DFT results

Formula, Symmetry, Theory, Remark, ω_max(Γ) [cm⁻¹]
Y2Sc3In2N7, "Imm2, no. 44", PET-MAD-S 1.6+D3(BJ) (machine-learned potential), without LO-TO splitting, 647